monoclinic Eu<sub>5</sub>SiO<sub>4</sub>Cl<sub>6</sub> [C2/c, monoclinic]
functional: r2SCAN
electron density of states mass: 0.28 m_e
effective density of conduction states at 300 K: 3.7e+18 per cm³
distance to the next conduction band of its spin: 0.19 eV
distance to the conduction bottom of the other spin: 0.49 eV
hole density of states mass: 22 m_e
effective density of valence states at 300 K: 2.6e+21 per cm³

orthorhombic AgAl<sub>2</sub>OCl<sub>5</sub> [Pbca, orthorhombic]
functional: r2SCAN
electron density of states mass: 0.50 m_e
effective density of conduction states at 300 K: 8.9e+18 per cm³
distance to the next conduction band: 0.64 eV
hole mass: 4.9 m_e
hole density of states mass: 7.0 m_e
effective density of valence states at 300 K: 4.6e+20 per cm³

RbUTeSe [R3m]
functional: r2SCAN+rVV10
electron density of states mass: 0.85 m_e
effective density of conduction states at 300 K: 2e+19 per cm³
distance to the next conduction band of its spin: 0.79 eV
distance to the conduction bottom of the other spin: 0.49 eV
hole mass: 1.8 m_e
hole density of states mass: 5.0 m_e

rhombohedral Ca<sub>4</sub>CdSe<sub>5</sub> [R-3m, rhombohedral]
functional: r2SCAN+rVV10
electron density of states mass: 1.2 m_e
effective density of conduction states at 300 K: 3.5e+19 per cm³
distance to the next conduction band: 0.33 eV
hole mass: 0.76 m_e
hole density of states mass: 1.8 m_e
effective density of valence states at 300 K: 6.3e+19 per cm³

NiYRbS₃ [P2₁/m]
functional: r2SCAN+rVV10
electron density of states mass: 2.8 m_e
effective density of conduction states at 300 K: 1.2e+20 per cm³
distance to the next conduction band of its spin: 0.26 eV
hole mass: 2.0 m_e
hole density of states mass: 6.0 m_e
effective density of valence states at 300 K: 3.7e+20 per cm³

tetragonal Ba<sub>3</sub>Sc<sub>2</sub>O<sub>5</sub>Se [P4/mmm, tetragonal]
functional: r2SCAN
electron density of states mass: 0.65 m_e
effective density of conduction states at 300 K: 1.3e+19 per cm³
distance to the next conduction band: 1.55 eV
hole mass: 1.2 m_e
hole density of states mass: 3.8 m_e
effective density of valence states at 300 K: 1.9e+20 per cm³

tetragonal PrNpO<sub>2</sub>I<sub>2</sub> [P4mm, tetragonal]
functional: r2SCAN+rVV10
electron density of states mass: 7.4 m_e
effective density of conduction states at 300 K: 5.1e+20 per cm³
distance to the next conduction band of its spin: 0.01 eV
hole mass: 24 m_e
hole density of states mass: 18 m_e
effective density of valence states at 300 K: 2e+21 per cm³

Y3Mg2CrS8 [R-3m]
functional: r2SCAN
electron density of states mass: 0.99 m_e
effective density of conduction states at 300 K: 2.5e+19 per cm³
distance to the next conduction band of its spin: 0.30 eV
hole mass: 1.6 m_e
hole density of states mass: 2.4 m_e
effective density of valence states at 300 K: 9.4e+19 per cm³

tetragonal Ba<sub>4</sub>Fe<sub>3</sub>MoO<sub>12</sub> [P4/mmm, tetragonal]
functional: r2SCAN+U
electron density of states mass: 0.91 m_e
effective density of conduction states at 300 K: 2.2e+19 per cm³
distance to the next conduction band of its spin: 1.53 eV
distance to the conduction bottom of the other spin: 1.04 eV
hole mass: 0.87 m_e
hole density of states mass: 1.5 m_e

monoclinic Ta<sub>2</sub>CoIrGe<sub>2</sub> [Pm, monoclinic]
functional: r2SCAN
electron density of states mass: 2.6 m_e
effective density of conduction states at 300 K: 1.1e+20 per cm³
distance to the next conduction band: 0.03 eV
hole mass: 1.3 m_e
hole density of states mass: 2.1 m_e
effective density of valence states at 300 K: 7.7e+19 per cm³

monoclinic Rb<sub>2</sub>V<sub>3</sub>F<sub>8</sub> [C2/m, monoclinic]
functional: r2SCAN+U
electron density of states mass: 0.38 m_e
effective density of conduction states at 300 K: 5.9e+18 per cm³
distance to the next conduction band of its spin: 1.44 eV
distance to the conduction bottom of the other spin: 0.11 eV
hole mass: 39 m_e
hole density of states mass: 19 m_e

trigonal Rb<sub>3</sub>LiTc<sub>2</sub>O<sub>8</sub> [P-3m1, trigonal]
functional: r2SCAN
electron density of states mass: 13 m_e
effective density of conduction states at 300 K: 1.2e+21 per cm³
distance to the next conduction band of its spin: 0.00 eV
hole mass: 13 m_e
hole density of states mass: 9.6 m_e
effective density of valence states at 300 K: 7.4e+20 per cm³

monoclinic Tl<sub>2</sub>BiPuSe<sub>4</sub> [P2/m, monoclinic]
functional: r2SCAN+rVV10
electron density of states mass: 0.48 m_e
effective density of conduction states at 300 K: 8.3e+18 per cm³
distance to the next conduction band of its spin: 0.17 eV
hole mass: 29 m_e
hole density of states mass: 13 m_e
effective density of valence states at 300 K: 1.1e+21 per cm³

orthorhombic YAgO<sub>3</sub> [Pbcm, orthorhombic]
functional: r2SCAN
electron density of states mass: 7.7 m_e
effective density of conduction states at 300 K: 5.4e+20 per cm³
distance to the next conduction band: 0.00 eV
hole mass: 2.8 m_e
hole density of states mass: 4.5 m_e
effective density of valence states at 300 K: 2.4e+20 per cm³

monoclinic CrH<sub>2</sub>F<sub>2</sub> [C2/m, monoclinic]
functional: r2SCAN+U+rVV10
electron density of states mass: 17 m_e
effective density of conduction states at 300 K: 1.8e+21 per cm³
distance to the next conduction band of its spin: 0.00 eV
hole mass: 37 m_e
hole density of states mass: 27 m_e
effective density of valence states at 300 K: 3.6e+21 per cm³

rhombohedral NaLi<sub>2</sub>NpI<sub>6</sub> [R3, rhombohedral]
functional: r2SCAN+rVV10
electron density of states mass: 20 m_e
effective density of conduction states at 300 K: 2.3e+21 per cm³
distance to the next conduction band of its spin: 0.05 eV
distance to the conduction bottom of the other spin: 0.81 eV
hole mass: 7.9 m_e
hole density of states mass: 4.0 m_e

KNbSiO5 [C2/c]
functional: r2SCAN
electron density of states mass: 3.6 m_e
effective density of conduction states at 300 K: 1.7e+20 per cm³
distance to the next conduction band: 0.20 eV
hole mass: 3.9 m_e
hole density of states mass: 5.7 m_e
effective density of valence states at 300 K: 3.4e+20 per cm³

tetragonal Fr<sub>4</sub>TlCl<sub>5</sub> [I4, tetragonal]
functional: r2SCAN+rVV10
electron density of states mass: 3.3 m_e
effective density of conduction states at 300 K: 1.5e+20 per cm³
distance to the next conduction band: 0.53 eV
hole mass: 2.9 m_e
hole density of states mass: 7.5 m_e
effective density of valence states at 300 K: 5.2e+20 per cm³

tetragonal Cs<sub>4</sub>PoS [P4/mmm, tetragonal]
functional: r2SCAN+rVV10
electron density of states mass: 0.34 m_e
effective density of conduction states at 300 K: 5.1e+18 per cm³
distance to the next conduction band: 0.64 eV
hole mass: 3.3 m_e
hole density of states mass: 5.0 m_e
effective density of valence states at 300 K: 2.8e+20 per cm³

CH4N5Cl [Cc]
functional: r2SCAN+rVV10
electron density of states mass: 10 m_e
effective density of conduction states at 300 K: 8.5e+20 per cm³
distance to the next conduction band: 0.00 eV
hole mass: 12 m_e
hole density of states mass: 8.0 m_e
effective density of valence states at 300 K: 5.7e+20 per cm³

monoclinic Li<sub>3</sub>PmHo<sub>2</sub>Te<sub>6</sub> [C2/m, monoclinic]
functional: r2SCAN+rVV10
electron density of states mass: 1.1 m_e
effective density of conduction states at 300 K: 2.7e+19 per cm³
distance to the next conduction band: 0.39 eV
hole mass: 0.56 m_e
hole density of states mass: 1.4 m_e
effective density of valence states at 300 K: 4.4e+19 per cm³

tetragonal Sr<sub>2</sub>MgWO<sub>6</sub> [I4/m, tetragonal]
functional: r2SCAN
electron density of states mass: 3.2 m_e
effective density of conduction states at 300 K: 1.4e+20 per cm³
distance to the next conduction band: 0.30 eV
hole mass: 2.2 m_e
hole density of states mass: 8.3 m_e
effective density of valence states at 300 K: 6e+20 per cm³

tetragonal Rb<sub>4</sub>AgBr<sub>5</sub> [I4, tetragonal]
functional: r2SCAN+rVV10
electron density of states mass: 0.40 m_e
effective density of conduction states at 300 K: 6.4e+18 per cm³
distance to the next conduction band: 2.18 eV
hole mass: 12 m_e
hole density of states mass: 19 m_e
effective density of valence states at 300 K: 2.1e+21 per cm³

monoclinic CaCrF<sub>5</sub> [C2/c, monoclinic]
functional: r2SCAN+U
electron density of states mass: 7.0 m_e
effective density of conduction states at 300 K: 4.6e+20 per cm³
distance to the next conduction band of its spin: 0.76 eV
hole mass: 22 m_e
hole density of states mass: 18 m_e
effective density of valence states at 300 K: 1.9e+21 per cm³

trigonal Rb<sub>2</sub>PtAs<sub>2</sub>S<sub>6</sub> [P-3, trigonal]
functional: r2SCAN+rVV10
electron density of states mass: 4.4 m_e
effective density of conduction states at 300 K: 2.3e+20 per cm³
distance to the next conduction band: 0.75 eV
hole mass: 1.8 m_e
hole density of states mass: 1.9 m_e
effective density of valence states at 300 K: 6.6e+19 per cm³

Rb2CaUS4 [P2/m]
functional: r2SCAN+rVV10
electron density of states mass: 2.9 m_e
effective density of conduction states at 300 K: 1.2e+20 per cm³
distance to the next conduction band of its spin: 0.15 eV
distance to the conduction bottom of the other spin: 0.86 eV
hole mass: 2.0 m_e
hole density of states mass: 2.9 m_e

orthorhombic Ce<sub>3</sub>NbO<sub>7</sub> [Cmcm, orthorhombic]
functional: r2SCAN+U
electron density of states mass: 4.3 m_e
effective density of conduction states at 300 K: 2.2e+20 per cm³
distance to the next conduction band of its spin: 0.00 eV
hole density of states mass: 33 m_e
effective density of valence states at 300 K: 4.8e+21 per cm³
distance to the next valence band of its spin: 0.00 eV

Ba3MnSn2O9 [P-3m1]
functional: r2SCAN+U
electron density of states mass: 0.61 m_e
effective density of conduction states at 300 K: 1.2e+19 per cm³
distance to the next conduction band of its spin: 0.52 eV
hole mass: 2.2 m_e
hole density of states mass: 6.2 m_e
effective density of valence states at 300 K: 3.9e+20 per cm³

RbPt2O3 [R-3m]
functional: r2SCAN
electron density of states mass: 5.6 m_e
effective density of conduction states at 300 K: 3.4e+20 per cm³
distance to the next conduction band: 0.13 eV
hole mass: 1.9 m_e
hole density of states mass: 4.9 m_e
effective density of valence states at 300 K: 2.7e+20 per cm³

monoclinic K<sub>2</sub>NaUBr<sub>8</sub> [P2/m, monoclinic]
functional: r2SCAN+U
electron density of states mass: 7.9 m_e
effective density of conduction states at 300 K: 5.5e+20 per cm³
distance to the next conduction band of its spin: 0.00 eV
distance to the conduction bottom of the other spin: 0.65 eV
hole mass: 8.6 m_e
hole density of states mass: 9.2 m_e

BaYMgNbO6 [P1]
functional: r2SCAN
electron density of states mass: 4.7 m_e
effective density of conduction states at 300 K: 2.5e+20 per cm³
distance to the next conduction band: 0.25 eV
hole mass: 3.6 m_e
hole density of states mass: 4.5 m_e
effective density of valence states at 300 K: 2.4e+20 per cm³

monoclinic K<sub>2</sub>Cr<sub>2</sub>TiS<sub>6</sub> [C2/m, monoclinic]
functional: r2SCAN
electron density of states mass: 6.4 m_e
effective density of conduction states at 300 K: 4.1e+20 per cm³
distance to the next conduction band of its spin: 0.00 eV
hole mass: 1.2 m_e
hole density of states mass: 2.5 m_e
effective density of valence states at 300 K: 9.8e+19 per cm³